Simulation summary

Compound; Case; Method; Remark; Adsorption energy with surface reaction, referenced to the gas-phase molecule (exothermic negative) [eV]
InMe3 adsorbed on amorphous Si3N4 with 4.3 NH2 and 4.3 NH per nm²; coverage 0.86 per nm², reacted: split into InC2H6 (on N) and CH3 (on Si), 1 In-C bond opened; HSE06-D3//r2SCAN+rVV10; "not checked against measurements; one small patch, and a learned potential made the glass; the surface is metastable, as it has a lower form; other products may be lower"; -2.53
NH adsorbed on the α-quartz SiO2 (0001) surface (9.7 geminal silanols nm⁻²); coverage 0.70 per nm², reacted: NOH2 (with OH from the surface, on Si); HSE06-D3//r2SCAN+rVV10; "the same calculation in r2SCAN+rVV10 missed its lab check; other products may be lower"; -1.40
OH adsorbed on hydroxylated α-Al2O3(0001), with 15.3 bridging OH per nm²; coverage 0.73 per nm², reacted: OH2 (with H from the surface, unbound); HSE06-D3//r2SCAN+rVV10; "not checked against measurements; other products may be lower"; -0.88
AlMe3 adsorbed on TiN(111), with a full layer of O in the places of the next N; coverage 1.08 per nm², reacted: split into AlC2H6 (on O) and CH3 (on Ti), 1 Al-C bond opened; rev-vdW-DF2; "not checked against measurements; an idealized termination; counts from the monomer, though the vapour can be largely dimers; other products may be lower"; -1.40
H2S adsorbed at the bare (010) face of β-Ga2O3; coverage 0.73 per nm², reacted: split into SH (on Ga) and H (on O), 1 S-H bond opened; HSE06-D3//r2SCAN+rVV10; "not checked against measurements; the surface is metastable, as it has a lower form; other products may be lower"; -2.82
GeH4 adsorbed at the bare (10-10) facet of AlN; coverage 1.08 per nm², reacted: split into GeH3 (on N) and H (on Al), 1 Ge-H bond opened; HSE06-D3//r2SCAN+rVV10; "not checked against measurements; other products may be lower"; -2.24
atomic H adsorbed on Si(111), with one Cl on each top Si atom; coverage 0.87 per nm², reacted: HCl (with Cl from the surface, unbound); RPBE-D3//r2SCAN+rVV10; "not checked against measurements; other products may be lower"; -0.75
acetic acid adsorbed on clean Ta(110); coverage 0.81 per nm², reacted: split into C2H3O (on Ta) and OH (on Ta), 1 C-O bond opened; rev-vdW-DF2; "the same calculation in r2SCAN+rVV10 missed its lab check; other products may be lower"; -4.23
XeF2 adsorbed on bare CoSi2(111), ending in a Si-Co-Si trilayer; coverage 0.91 per nm², reacted: split into Xe (unbound) and 2 × F (on Si), 2 Xe-F bonds opened; r2SCAN+rVV10; not checked against measurements; -6.95
H2S molecule adsorbed on the bare (001) facet of W2N in the tetragonal β-Mo2N structure; coverage 0.68 per nm², reacted: split into S (on W) and 2 × H (on W), 2 S-H bonds opened; rev-vdW-DF2; "the same calculation in r2SCAN+rVV10 missed its lab check; the product may have another structure in this method; the clean slab may have lower forms; the surface is metastable, as it has a lower form; other products may be lower"; -4.09
SF6 adsorbed on the bare (0001) facet of Ru; coverage 0.99 per nm², reacted: split into SF3 (on Ru) and 3 × F (on Ru), 3 S-F bonds opened; r2SCAN+rVV10; "this method missed its lab check; other products may be lower"; -4.27
MeSO3H adsorbed on amorphous HfO2 with 6.7 OH per nm²; coverage 0.84 per nm², reacted: split into CH3SO3 (on Hf) and H (on O), 1 O-H bond opened; rev-vdW-DF2//r2SCAN+rVV10; "not checked against measurements; one small patch, and a learned potential made the glass; other products may be lower"; -1.95
HfI4 adsorbed at the bare (110) facet of RuO2; coverage 0.85 per nm², reacted: split into HfI3 (on O and Ru) and I (on Ru), 1 Hf-I bond opened; rev-vdW-DF2; "the same calculation in r2SCAN+rVV10 missed its lab check; other products may be lower"; -4.96
XeF2 adsorbed on hydroxylated monoclinic ZrO2(-111), with 4.5 bridging OH per nm²; coverage 0.75 per nm², reacted: split into Xe (unbound) and 2 × F (on Zr), 2 Xe-F bonds opened; ωB97M-V//r2SCAN+rVV10; "not checked against measurements; other products may be lower"; -3.54
TiCl4 on an initially clean TiO2(001) surface, anatase polymorph; coverage 0.78 per nm², reacted: split into TiCl2 (on O) and 2 × Cl (on Ti), 2 Ti-Cl bonds opened; rev-vdW-DF2//r2SCAN+rVV10; "not checked against measurements; the real surface's reconstruction is left out; other products may be lower"; -3.45
AlEt3 adsorbed on bare Ge(100), with buckled dimers (p(2×2)); coverage 0.78 per nm², reacted: split into AlC4H10 (on Ge) and C2H5 (on Ge), 1 Al-C bond opened; RPBE-D3//r2SCAN+rVV10; "the same calculation in r2SCAN+rVV10 missed its lab check; counts from the monomer, though the vapour can be largely dimers; other products may be lower"; -1.76